crystal, symmetry, functional, result, expt.
Rb2InGaSe4, "I-42m, No. 121", PBEsol, modulus of rigidity (Hill average) 13.04 GPa; Hill-averaged Young's modulus 32.92 GPa; elastic tensor component C11 39.79 GPa; elastic tensor component C12 11.50 GPa; elastic tensor component C13 8.81 GPa, -
Al3P2As, "Cm, No. 8", PET-MAD-S 1.6 (machine-learned potential), modulus of rigidity (Hill average) 44.73 GPa; Hill-averaged Young's modulus 112.0 GPa; largest normal-mode wavenumber at the simulation cell's Brillouin-zone center 428.6 cm^-1; E − E(Imm2 ordering) 1.739 meV atom⁻¹, -
AuCu3-type YIn3, "Pm-3m, No. 221", PET-OMAD-S (machine-learned potential), modulus of rigidity (Hill average) 29.70 GPa; Hill-averaged Young's modulus 76.44 GPa; elastic tensor component C11 92.59 GPa; elastic tensor component C12 43.46 GPa; elastic tensor component C44 33.71 GPa; ν_H 0.287, -
In3GaP3Sb, "Pm, No. 6", PET-MAD-S 1.6 (machine-learned potential), "modulus of rigidity (Hill average) 29.45 GPa; Hill-averaged Young's modulus 75.81 GPa; ν_H 0.287; hardness (Vickers, empirical estimate) 4.446 GPa; polycrystalline P-wave velocity 4.469 km/s; shear sound speed (polycrystalline) 2.442 km/s", -
Janus SnSSe, -, PET-OMat-S+D3(BJ) (machine-learned potential), modulus of rigidity (Hill average) 19.98 GPa; Hill-averaged Young's modulus 50.52 GPa; elastic tensor component C11 112.0 GPa; elastic tensor component C12 31.27 GPa; elastic tensor component C13 15.62 GPa; elastic tensor component C33 32.96 GPa, -
RbSnBr2I, "P4/mmm, No. 123", PBE+D3(BJ), modulus of rigidity (Hill average) 8.80 GPa; Hill-averaged Young's modulus 23.02 GPa; elastic tensor component C11 49.75 GPa; elastic tensor component C12 6.96 GPa; elastic tensor component C13 5.06 GPa, -
ZrGeO4, "I-4m2, No. 119", MACE-MPA-0 (machine-learned potential), modulus of rigidity (Hill average) 53.05 GPa; Hill-averaged Young's modulus 143.7 GPa; elastic tensor component C11 256.5 GPa; elastic tensor component C12 108.1 GPa; elastic tensor component C13 129.5 GPa; elastic tensor component C33 229.0 GPa, -
In3Ga2AlSb6, Cm, PET-MAD-S 1.6 (machine-learned potential), "modulus of rigidity (Hill average) 23.93 GPa; Hill-averaged Young's modulus 61.02 GPa; ν_H 0.275; hardness (Vickers, empirical estimate) 3.614 GPa; polycrystalline P-wave velocity 3.788 km/s; shear sound speed (polycrystalline) 2.111 km/s", -
Fe2CoNiB4, "Pm, No. 6", MACE-MPA-0 (machine-learned potential), modulus of rigidity (Hill average) 126.0 GPa; Hill-averaged Young's modulus 324.3 GPa; ν_H 0.287; polycrystalline P-wave velocity 7.629 km/s; shear sound speed (polycrystalline) 4.173 km/s; Debye temperature from elastic wave velocities 698.1 K, -
Zr4CN, "P2/c, No. 13", SevenNet-0 (machine-learned potential), modulus of rigidity (Hill average) 49.07 GPa; Hill-averaged Young's modulus 133.2 GPa, -
PbGeO3, "R3c, No. 161", SevenNet-l3i5 (machine-learned potential), modulus of rigidity (Hill average) 59.95 GPa; Hill-averaged Young's modulus 156.3 GPa; elastic tensor component C11 257.8 GPa; elastic tensor component C12 103.0 GPa; elastic tensor component C13 55.23 GPa; elastic tensor component C33 256.6 GPa, -
AlSb, F-43m, PBE, modulus of rigidity (Hill average) 28.76 GPa; Hill-averaged Young's modulus 72.26 GPa; elastic tensor component C11 76.50 GPa; elastic tensor component C12 35.95 GPa; elastic tensor component C44 36.35 GPa, "shear modulus = 31.1 GPa (zincblende, isotropic polycrystal average), Young's modulus = 83 GPa (polycrystal, 298 K), C11 = 89.4 GPa (ZnS type, single crystal, adiabatic), C12 = 43.41 GPa (single crystal, 298 K), C44 = 40.76 GPa (zinc blende, 300 K)"
Ga2AlP2As, P3m1, GFN1-xTB (tight binding), modulus of rigidity (Hill average) 35.16 GPa; Hill-averaged Young's modulus 89.46 GPa; elastic tensor component C11 120.4 GPa; elastic tensor component C12 43.76 GPa; elastic tensor component C13 34.27 GPa; elastic tensor component C33 124.0 GPa, -
Ta2NbSi3C6, "P3m1, No. 156", PET-OMAD-S (machine-learned potential), modulus of rigidity (Hill average) 81.87 GPa; Hill-averaged Young's modulus 216.5 GPa; elastic tensor component C11 347.4 GPa; elastic tensor component C12 113.5 GPa; elastic tensor component C13 135.8 GPa; elastic tensor component C33 360.6 GPa, -
zincblende SnGe, -, MACE-MPA-0 (machine-learned potential), modulus of rigidity (Hill average) 19.15 GPa; Hill-averaged Young's modulus 51.19 GPa; elastic tensor component C11 69.75 GPa; elastic tensor component C12 43.33 GPa; elastic tensor component C44 24.56 GPa, -
Ag3NbS4, "P-43m, No. 215", PET-MAD-S 1.6 (machine-learned potential), modulus of rigidity (Hill average) 14.49 GPa; Hill-averaged Young's modulus 35.55 GPa; elastic tensor component C11 52.03 GPa; elastic tensor component C12 6.57 GPa; elastic tensor component C44 10.63 GPa; ν_H 0.227, -
Sb4Se3Te3, "Pm, No. 6", MACE-MPA-0+D3(BJ) (machine-learned potential), modulus of rigidity (Hill average) 9.40 GPa; Hill-averaged Young's modulus 24.94 GPa, -
Ge3Sb4, P63/m, PET-MAD-S 1.6 (machine-learned potential), modulus of rigidity (Hill average) 9.27 GPa; Hill-averaged Young's modulus 25.11 GPa; elastic tensor component C11 38.02 GPa; elastic tensor component C12 20.50 GPa; elastic tensor component C13 23.78 GPa; elastic tensor component C33 49.40 GPa, -
In2AlAs3, P3m1, revPBE+D3(BJ), modulus of rigidity (Hill average) 29.88 GPa; Hill-averaged Young's modulus 77.32 GPa; elastic tensor component C11 108.2 GPa; elastic tensor component C12 41.98 GPa; elastic tensor component C13 35.73 GPa, -
CuYS2, I-42d, PBE, modulus of rigidity (Hill average) 8.59 GPa; Hill-averaged Young's modulus 24.60 GPa; elastic tensor component C11 64.54 GPa; elastic tensor component C12 52.98 GPa; elastic tensor component C13 58.13 GPa, -
MnFeB8, P2/m, PET-OMat-S (machine-learned potential), modulus of rigidity (Hill average) 186.1 GPa; Hill-averaged Young's modulus 449.5 GPa, -
Pd3GaBiS2, "R-3m, No. 166", SevenNet-l3i5 (machine-learned potential), modulus of rigidity (Hill average) 16.85 GPa; Hill-averaged Young's modulus 45.19 GPa; elastic tensor component C11 70.46 GPa; elastic tensor component C12 40.90 GPa; elastic tensor component C13 38.43 GPa; elastic tensor component C33 54.71 GPa, -
WMoAl10, "P312, No. 149", EAM (force field), modulus of rigidity (Hill average) 20.62 GPa; Hill-averaged Young's modulus 56.27 GPa; elastic tensor component C11 106.8 GPa; elastic tensor component C12 60.80 GPa; elastic tensor component C13 45.21 GPa; elastic tensor component C33 106.8 GPa, -
Cu2O, "Pn-3m, No. 224", MACE-MPA-0 (machine-learned potential), modulus of rigidity (Hill average) 8.61 GPa; Hill-averaged Young's modulus 25.21 GPa; elastic tensor component C11 130.9 GPa; elastic tensor component C12 107.3 GPa; elastic tensor component C44 6.96 GPa; ν_H 0.464, "shear modulus = 10.35 GPa (cuprite), Young's modulus = 30.12 GPa (cuprite, 293 K), C11 = 121 GPa, C12 = 108.6 GPa (cuprite, 293 K), C44 = 10.9 GPa (cubic), Poisson's ratio = 0.453 (Cu2O type, 293 K, Hill average from single-crystal elastic constants, ultrasonic pulse)"